compound, space group, system, theory, remark, Debye temperature (elastic) [K]
InHOSe, P2_1/m, -, r2SCAN, -, 218.7
MgAg2ZrSe4, I-4, -, HSE06, -, 164.3
Al5GaN5As, P1, -, PET-OMAD-S+D3(BJ) (machine-learned potential), -, 670.6
ordered Mg0.25Zn0.75Se, P-4m2, -, r2SCAN, -, 272.6
FeIn4, Im-3m, -, r2SCAN, doubtful, 270.0
CdSn3Se4, R-3m, "R3m-ordered, unlike-pair fraction 25%", MACE-MPA-0 (machine-learned potential), -, 186.0
ordered Li3As0.5Sb0.5, P-6m2, -, WC, -, 395.4
Ti4ReCo, Cmmm, -, HSE06, -, 443.0